According to HSE06, a neutral native Ti interstitial in hexagonal Ti4C2AsP (P-6m2, No. 187) (32-atom supercell) has a density of states within about 0.4 eV of the Fermi level of 0.302 states/eV per atom.
At the HSE06 level, orthorhombic MnBiSe2Br (001) (Pnma, No. 62) (t_film = 12.7 Å) (remark: not the ground state) shows an ionization energy of 5.08 eV.
According to r2SCAN, orthorhombic AuCu5 (010) (Cmmm, No. 65) (t_film = 11.0 Å) has a work function of 4.58 eV.
According to r2SCAN, a slab model of the (100) surface of Ag2Sn (thickness ≈ 7 Å, Bi substituted for the outermost Sn) (remark: doubtful) has a density of states within about 0.2 eV of the Fermi level of 0.249 states/eV per atom.
According to HSE06, V10Co (C2/m) has a calculated band gap of 0.00 eV.
At the PBEsol+DMFT level, perovskite RbCuF3 (100) (I4/mcm, No. 140) (t_film = 5.9 Å) shows a largest lasting moment of a d shell in the paramagnet of 0.945 μB and a largest instantaneous moment of a d shell of 0.978 μB.
According to PBEsol, monoclinic ordered InP0.4As0.6 (100) (C2, No. 5) (t_film = 9.5 Å) has an ionization energy of 4.74 eV.
At the r2SCAN level, orthorhombic HfCoGe (100) (Pnma, No. 62) (t_film = 9.6 Å) shows a density of states within about 0.2 eV of the Fermi level of 0.551 states/eV per atom.
According to PBE0+SOC, Cu2ZnGeTe4 (I-4) has a calculated gap between filled and empty levels of 1.091 eV.
According to BEEF-vdW, tetragonal Sc2ZrIn (I4/mmm, No. 139) has an energy of formation of -0.20 eV/atom.
At the PBEsol level, the (11-20) surface of Y3N2 (R-3m) (5.2 Å film) shows a calculated band gap of 0.00 eV.
According to SCAN, Mn incorporated on the Al sublattice (site 2 of 2) in rhombohedral Al4C3 (1/16 substitution) has a calculated widest gap near the Fermi level of 0.851 eV and a calculated gap between filled and empty levels of 0.000 eV. Experimentally, undoped Al4C3 (R-3m) has a band gap of 3.0 eV (approximate value).
According to HISS+SOC, a (110) film of Ca2Sn2AsP (about 12 Å thick, with Ba for the outermost Ca) has a calculated band gap of 0.00 eV.
At the r2SCAN+SOC level, Ge incorporated on the Bi sublattice (site 1 of 2) in hexagonal Ni2InBi (P-6m2, No. 187) (1/9 substitution) (remark: doubtful: it includes the strain energy of another functional's geometry) shows a substitution energy of -0.55 eV.
At the r2SCAN level, tetragonal ordered Rb0.5Na0.5MgP (P4mm, No. 99) shows a calculated widest gap near the Fermi level of 1.713 eV and a calculated gap between filled and empty levels of 1.713 eV.
According to PBEsol, monoclinic IrBiO4 (001) (P21/c, No. 14) (t_film = 11.0 Å) has a work function of 5.17 eV.